Q: What does DFT (r2SCAN) give for the (10-11) Be surface in P6_3/mmc?
A: The work function Φ is 5.08 eV.
Measurements on Be (P63/mmc) find a work function of 4.98 eV (thermionic).

Task: estimate the r²SCAN+rVV10 result for the (10-12) MAX-phase Zr2GaC surface.
Answer: work function Φ 3.28 eV

Q: What does DFT (r2SCAN) give for the (0 1 0) Nb3Os2CuSn3 surface in Imm2?
A: The work function Φ is 4.42 eV.

Q: What does r²SCAN+rVV10 give for the (111) surface of YPd2Bi in Fm-3m?
A: The work function Φ is 4.56 eV.

Q: What does DFT (r2SCAN) give for the (0 0 1) HfZr2 surface in Cmcm?
A: The work function Φ is 4.30 eV.

Q: What does DFT (r2SCAN) give for the (2 1 0) SmPtGe surface in Pnma?
A: The work function Φ is 3.48 eV.

Q: What does r²SCAN+rVV10 give for the (0 0 1) LaRuSi surface in P4/nmm?
A: The work function Φ is 2.48 eV.

Task: estimate the DFT (r2SCAN) result for the (0 0 1) LaIrSi2 surface in Cmcm.
Answer: work function Φ 3.76 eV

Task: estimate the DFT (r2SCAN) result for the (1 0 0) Ho3Ir surface in Pnma.
Answer: work function Φ 2.77 eV

Task: estimate the DFT-PBE result for the (1 0 0) SrAgSn surface in Pnma.
Answer: work function Φ 2.43 eV

Q: What does r²SCAN+rVV10 give for the (0 0 1) Sr2Ti2As2H3 surface in I4/mmm?
A: The work function Φ is 4.65 eV.

Task: estimate the r²SCAN+rVV10 result for the (1 0 1) CaNiGe surface in Pnma (no spin).
Answer: work function Φ 2.58 eV

Task: estimate the DFT (r2SCAN) result for the (3 2 1) Ir3Ge7 surface in Im-3m.
Answer: work function Φ 4.63 eV

Q: What does DFT-PBE give for the (0 0 1) CsNi5InSe2 surface in P4/mmm (no spin)?
A: The work function Φ is 1.23 eV.

Q: What does r²SCAN+rVV10 give for the (0001) ScZr2Po6 surface in P-31m?
A: The work function Φ is 5.07 eV.

Q: What does r²SCAN+rVV10 give for the (110) surface of LaIrAs in I41md?
A: The work function Φ is 3.63 eV.